1. SiO2/Si(110) interface with a nearby oxygen vacancy, a-SiO2 side, 0.2 Å from interface 1, site with 2 Si nearest neighbors: TASK (remark: one site in one model; one charge is only metastable; the same calculation in HSE06 missed its lab check) thermodynamic charge-state transition energy (+1/0) from the top of the silicon valence band -2.12 eV
2. Si2N• center near the Si3N4/Si(001) interface, a-Si3N4 side of interface 1, d = 4.4 Å: HSE06 (remark: one site in one model; one charge is only metastable; this method missed its lab check) thermodynamic charge-state transition energy (+1/0) from the top of the silicon valence band -1.19 eV
3. Si dangling bond (backed by three Si) near the interface of HfO2/SiO2 on Si(001) (model 2), 0.6 Å deep in Si, interface 4, bottom Si(001)/SiO2 interface: r2SCAN (remark: one site in one model; one charge is only metastable; the same calculation in HSE06 failed its lab check) thermodynamic charge-state transition energy (+1/0) from the top of the silicon valence band -0.26 eV
4. HfO2/Si(001) interface with a nearby oxygen vacancy, 0.3 Å into the amorphous HfO2 from interface 1, the upper (001) face of Si against HfO2: HISS (remark: one site in one model; one charge is only metastable; the defect moves or rebonds away from this site; a nearby site is lower; the same calculation in HSE06 missed its lab check) thermodynamic charge-state transition energy (+1/0) from the top of the silicon valence band -0.37 eV
5. Si2N2O/Si(001) interface with a nearby oxygen vacancy, a-Si2N2O side, 2.8 Å from interface 2, site with 2 Si nearest neighbors: r2SCAN (remark: one site in one model; one charge is only metastable; the same calculation in HSE06 missed its lab check) thermodynamic charge-state transition energy (+2/0) from the top of the silicon valence band -0.01 eV, thermodynamic charge-state transition energy (+1/0) from the top of the silicon valence band -0.42 eV
6. interstitial H near the interface of Si4O5N2 on Si(001), 0.9 Å into the Si from interface 2, bonded to 1 N at charge +1, bonded to 1 Si at charge -1: TASK (remark: one site in one model; a metastable level in HSE06; its depth differs with its charge; the same calculation in HSE06 missed its lab check) thermodynamic charge-state transition energy (0/-1) from the top of the silicon valence band 0.54 eV